{"compound": "Mo2S3Te", "space_group": "Imm2", "system": "+1.5% biaxial strain in the (010) plane", "method": "MACE-MPA-0+D3(BJ) (machine-learned potential)", "energy relative to the unstrained cell [meV/atom]": 7.003, "mean in-plane stress, positive in tension [GPa]": 3.662}
{"compound": "trigonal In6N5P", "space_group": "#156", "system": "+1.6% biaxial strain parallel to (0001), zero out-of-plane strain", "method": "PET-OMAD-S (machine-learned potential)", "energy relative to the unstrained cell [meV/atom]": 6.706, "mean in-plane stress, positive in tension [GPa]": 3.829}
{"compound": "tetragonal Ti2HfSr3O9", "space_group": "#123", "system": "under +6.75% shear between [100] and [001]", "method": "MACE-MPA-0 (machine-learned potential)", "remark": "doubtful: the cells may differ in a second way, such as a distortion that only some of them made, so their differences needn't come from the stated change", "energy relative to the unstrained cell [meV/atom]": 16.28}
{"compound": "monoclinic Ti3HfO8", "space_group": "#8", "system": "ε_biax = -3.6% in the (001) plane", "method": "PET-MAD-S 1.6+D3(BJ) (machine-learned potential)", "energy relative to the unstrained cell [meV/atom]": 35.13, "mean in-plane stress, positive in tension [GPa]": -12.26}
{"compound": "trigonal Al2Nb3Hf3C4", "space_group": "#164", "system": "ε = +1.5% along [0001], all other strain components zero", "method": "PET-MAD-S 1.6 (machine-learned potential)", "energy relative to the unstrained cell [meV/atom]": 2.116, "uniaxial stress, positive in tension [GPa]": 3.280}
{"compound": "monoclinic NbTa2C3", "space_group": "#12", "system": "uniaxial strain ε = +2.4% along [001]", "method": "PET-OMat-S (machine-learned potential)", "energy relative to the unstrained cell [meV/atom]": 8.025, "uniaxial stress, positive in tension [GPa]": 9.573}
{"compound": "rhombohedral SnPbS2", "space_group": "#166", "system": "+1.5% biaxial strain parallel to (11-20), zero out-of-plane strain", "method": "PET-OMat-S (machine-learned potential)", "energy relative to the unstrained cell [meV/atom]": 4.466, "mean in-plane stress, positive in tension [GPa]": 1.745}
{"compound": "trigonal Zn3HgSe2Te2", "space_group": "#156", "system": "+3% biaxial strain parallel to (0001), zero out-of-plane strain", "method": "PBE", "energy relative to the unstrained cell [meV/atom]": 13.26, "mean in-plane stress, positive in tension [GPa]": 2.649}
{"compound": "orthorhombic tantala (Ta2O5)", "space_group": "#65", "system": "under +4.5% shear between [010] and [100]", "method": "PET-OMat-S+D3(BJ) (machine-learned potential)", "energy relative to the unstrained cell [meV/atom]": 1.148, "shear stress [GPa]": 0.595}
{"compound": "monoclinic ZrPb2GeN4", "space_group": "#8", "system": "ε_biax = -1% in the (100) plane", "method": "PET-MAD-S 1.6 (machine-learned potential)", "energy relative to the unstrained cell [meV/atom]": 1.419, "mean in-plane stress, positive in tension [GPa]": -1.423}
{"compound": "Zn2ScAl3O8", "space_group": "R-3m", "system": "+1.6% biaxial strain in the (0001) plane", "method": "rigid-ion Morse (force field)", "energy relative to the unstrained cell [meV/atom]": 6.049, "mean in-plane stress, positive in tension [GPa]": 5.930}
{"compound": "trigonal NbZr2Sr3O9", "space_group": "#164", "system": "ε = +2.25% along [11-20], all other strain components zero", "method": "PET-OMat-S (machine-learned potential)", "energy relative to the unstrained cell [meV/atom]": 5.425, "uniaxial stress, positive in tension [GPa]": 5.433}
{"compound": "trigonal GeSi5C6", "space_group": "#156", "system": "ε_biax = -1.5% in the (0001) plane", "method": "SevenNet-l3i5 (machine-learned potential)", "energy relative to the unstrained cell [meV/atom]": 7.851, "mean in-plane stress, positive in tension [GPa]": -7.929}
{"compound": "pyrochlore Pb2Ir2O7", "system": "+2% biaxial strain parallel to (111), zero out-of-plane strain", "method": "PBEsol", "energy relative to the unstrained cell [meV/atom]": 11.50, "mean in-plane stress, positive in tension [GPa]": 7.617}
{"compound": "In5GaN6", "space_group": "P3m1", "system": "-3% biaxial strain in the (0001) plane", "method": "PET-OMat-S (machine-learned potential)", "energy relative to the unstrained cell [meV/atom]": 22.30, "mean in-plane stress, positive in tension [GPa]": -8.077}
{"compound": "hexagonal V3NbTa2N6", "space_group": "#174", "system": "ε_biax = +3% in the (0001) plane", "method": "PBEsol", "energy relative to the unstrained cell [meV/atom]": 37.45, "mean in-plane stress, positive in tension [GPa]": 18.84}